DFT results

Compound & System & Theory & Remark & ΔE_mix vs. isostructural 2D PbBr2 and 2D PbCl2 [meV atom⁻¹] \\
\hline
PbBrCl & 2D sheet & PBEsol & doubtful: it includes the strain energy of another functional's geometry & 0.728 \\